Simulation summary

## c-Si, defect pair of fluorine at an interstitial site and germanium on a lattice site, net spin 1 μB at charge 0 and 0 μB at charge -1, in a metastable form at charge 0
hybrid DFT (HSE06) results
remark: one charge is never the lowest (negative U); the pair isn't bound at some charges; from an extrapolated curve; such values missed their lab check
relaxation energy (charge 0, from the geometry of charge -1): 0.18 eV
Huang Rhys factor (charge 0, from the geometry of charge -1): 6.6